Calculated properties

Crystal & Case & Functional & Remark & Quadrupole interaction constant C_Q of the ⁷¹Ga nucleus [MHz] & EFG asymmetry parameter η \\
\hline
amorphous InGaZnO4 of low density (5.24 g/cm³) & Ga atom (with a share of the trapped electrons; neighbours O at 1.86, 1.89 and 1.95 Å; nearest metal Ga at 2.58 Å; 1.44 Å from the defect) at an O vacancy holding one H (charge -1; as H on metal; the missing O was bonded to 2 Ga and 1 Zn; nearest metals Ga at 1.4 Å, Ga at 1.4 Å, Zn at 1.9 Å, Ga at 3.8 Å and In at 3.8 Å) & r2SCAN & such values missed their lab check; a learned potential made the glass; metals trap two of the electrons, and in HSE06 such forms are almost never as stable as charge +1 & -16.3 & 0.62 \\